Simulation summary

1. (10-11)-oriented intermetallic Lu2Fe9Ga surface (P-6m2): r2SCAN meta-GGA surface formation energy 2.0 J/m2
2. Ti2MoC3 (Pnma), (102) surface: r2SCAN meta-GGA surface formation energy 1.8 J/m2
3. (213)-oriented hafnium dinitride surface (I4/mcm): r2SCAN meta-GGA surface formation energy 1.9 J/m2
4. Zn2SnSb2 (Cmcm), (061) surface: r2SCAN+rVV10 surface formation energy 0.6 J/m2
5. LiI (Fm-3m), (311) surface: r2SCAN meta-GGA surface formation energy 0.2 J/m2
6. (11-20)-oriented wurtzite cadmium(II) telluride surface: r2SCAN+rVV10 surface formation energy 0.3 J/m2
7. (111)-oriented intermetallic PtHg surface (P4/mmm): r2SCAN meta-GGA surface formation energy 0.9 J/m2
8. (10-11)-oriented Ca3AgCoFe3O12 surface (R3): r2SCAN meta-GGA surface formation energy 1.0 J/m2
9. (001)-oriented Na3BP2O8 surface (C2/c): r2SCAN meta-GGA surface formation energy 0.5 J/m2
10. ZrNb3Mn4Si4 (zirconium niobium manganese silicide) (Pm), (112) face: r2SCAN meta-GGA surface formation energy 2.2 J/m2
11. Mn2FeS3 (manganese iron sulfide) (I4/mmm), (101) face: r2SCAN meta-GGA (remark: may be polar) surface formation energy 0.8 J/m2
12. (21-31)-oriented intermetallic LaCuAl surface (P-62m): r2SCAN+rVV10 surface formation energy 1.4 J/m2
13. Fe11Co2Pt3 (Pm-3m), (100) surface: r2SCAN meta-GGA surface formation energy 2.5 J/m2
14. FeCoB (iron cobalt boride) (Fmmm), (101) face: DFT (PBEsol) surface formation energy 3.0 J/m2
15. (211)-oriented MgGeBi2 surface (I-42d): r2SCAN+rVV10 surface formation energy 0.5 J/m2
16. B4C (Cm), (10-1) surface: r2SCAN meta-GGA (remark: may be polar) surface formation energy 3.5 J/m2
17. (0001)-oriented Zr2N2Te surface (P6_3/mmc): r2SCAN+rVV10 surface formation energy 0.9 J/m2
18. (11-20)-oriented intermetallic Th2MnAl3 surface (P6_3/mmc): r2SCAN meta-GGA surface formation energy 1.5 J/m2
19. (100)-oriented ordered Ge0.625Si0.375O2 surface (Cmmm): r2SCAN meta-GGA surface formation energy 1.2 J/m2
20. PtMoO5 (P21/c), (10-2) surface: r2SCAN meta-GGA surface formation energy 0.8 J/m2
21. (101)-oriented ordered Hg0.5Cd0.5Ge0.5Si0.5P2 surface (I-4): r2SCAN+rVV10 surface formation energy 0.9 J/m2
22. Ba2Fe3O6(O2) (C2), (001) face: r2SCAN+U surface formation energy 0.7 J/m2
23. Ti3Fe3GaSi2 (titanium iron gallium silicide) (P-62m), (11-21) face: r2SCAN meta-GGA surface formation energy 2.1 J/m2
24. Cs2Ag2PaTe4 (cesium silver protactinium telluride) (C222), (010) face: r2SCAN+rVV10 (remark: may be polar) surface formation energy 0.6 J/m2